{"formula": "amorphous InGaZnO4", "case": "O atom (bonded to 1 In, 1 Ga and 1 Zn at 1.84 to 2.09 Å), defect-free, quenched sample 2", "xc": "r2SCAN with semicore states", "remark": "such values missed their lab check; a learned potential made the glass", "¹⁷O C_Q [MHz]": 3.94}